{"formula": "reaction Ir(EtCp)(cod)* + O* → Ir(EtCp)* + cyclo[CH(O)CH2CH2CHCHCH2CH2CH]* on Ir(100)", "case": "cod: 1,5-cyclooctadiene", "xc": "harmonic transition-state theory on rev-vdW-DF2", "remark": "this method missed its lab check on barriers; the path may rise further; only an estimate, as no saddle converged", "common logarithm of the rate constant of the forward reaction in s⁻¹ per site, at 200 °C and unit coverages": 4.4, "common logarithm of the rate constant of the forward reaction in s⁻¹ per site, at 300 °C and unit coverages": 5.7, "common logarithm of the rate constant of the forward reaction in s⁻¹ per site, at 400 °C and unit coverages": 6.7, "log10 k_b (s⁻¹ per site, unit coverages) at 300 °C": -19.4}
{"formula": "reaction Rh(acac)(cod)* → Rh(acac)* + cod* on Rh(211) precovered with 7.9 NH per nm²", "case": "1.78 nm² cell, acac: acetylacetonate, cod: 1,5-cyclooctadiene", "xc": "harmonic transition-state theory on RPBE//rev-vdW-DF2", "remark": "the surface itself rearranges; the path may rise further; only an estimate, as no saddle converged; may be too fast, as any rise to the separated fragments isn't counted; the reactant is unbound in this method, so this means little", "base-10 logarithm of the forward reaction rate constant in s⁻¹ at 200 °C": -9.5, "base-10 logarithm of the forward reaction rate constant in s⁻¹ at 300 °C": -5.7, "base-10 logarithm of the forward reaction rate constant in s⁻¹ at 400 °C": -3.0}